Calculated properties

Formula, Symmetry, System, Method, Result
CoAl(BO3)2, R-3, -, r2SCAN+U+rVV10, density 4.31 g/cm³; energy above competing phases 18 meV/atom
beta-BiKS2, -, -, r2SCAN+rVV10, shear modulus 27 GPa; Young's modulus 67 GPa
Mo4Ge3Si, "R3, rhombohedral", -, DFT-r2SCAN, density 8.65 g/cm³; energy above competing phases 101 meV/atom; cohesive energy 4.99 eV/atom; states at Fermi level 0.66 per eV per atom
Re4VTa5, "P4/mmm, tetragonal", (110) face, DFT-PBEsol, surface energy 3.27 J/m²
NiLaSrH5, "P2_1/c, monoclinic", -, DFT-r2SCAN, shear modulus 23 GPa; Young's modulus 58 GPa
HgGeSe, "P2_1/m, monoclinic", (001) face, r2SCAN+rVV10, surface energy 0.33 J/m²
TaTiBaNaO6, "R3m, rhombohedral", -, DFT-r2SCAN, volume 12.6 Å³ per atom
Al6ZrY, "P4/mmm, tetragonal", -, r2SCAN with the coupling to phonons, Sommerfeld coefficient γ in r2SCAN 7.31 mJ/(mol K²)
PbSn2S5, Pnma, -, r2SCAN+rVV10, shear modulus 19 GPa; Young's modulus 44 GPa
GaMg2, "Pnma, orthorhombic", -, DFT-r2SCAN, bulk modulus 49 GPa
Ga2AgSi2As5, "P2_1, monoclinic", -, DFT-r2SCAN, volume 22.4 Å³ per atom
Ca2Cu3Zn8Al6, P-1, (1-10) surface, DFT-r2SCAN, surface energy 1.14 J/m²